With DFT-HSE06, we obtain for Li2In2SiS6 (Cc) an incompressibility of 29 GPa.
With PET-OMat-S+D3(BJ) (machine-learned potential), we obtain for Li2TeCl6 (P-31c) an incompressibility of 22 GPa.
With optB88-vdW, we obtain for LuWF6 (Fm-3m) an incompressibility of 94 GPa.
Calculations on BaPbHgO2I2 (Cm) with DFT-PBEsol yield an incompressibility of 32 GPa.
Calculations on CdHfO3 (R-3) (on the lattice of CaHfO3) with MACE-MPA-0 (machine-learned potential) yield an incompressibility of 125 GPa.
With PET-MAD-S 1.6 (machine-learned potential), we obtain for Li2ZnSiS4 (I-4) an incompressibility of 47 GPa.
Calculations on CoSb2O6 (P-31m) with DFT-PBEsol yield an incompressibility of 146 GPa.
Calculations on Mn7Pb (Fm-3m) with PET-OMat-S (machine-learned potential) yield an incompressibility of 148 GPa.
Calculations on Y2ZrIr3 (P4/mmm) with PET-MAD-S 1.6 (machine-learned potential) yield an incompressibility of 142 GPa.
With PET-MAD-S 1.6 (machine-learned potential), we obtain for Rb2Cd2SbBi (P4mm) an incompressibility of 20 GPa.
With DFT-PBEsol, we obtain for Cu3NbTe4 (I-42m) an incompressibility of 61 GPa.
Calculations on Hf2RuAl3 (P6_3/mmc) with DFT-r2SCAN yield an incompressibility of 155 GPa.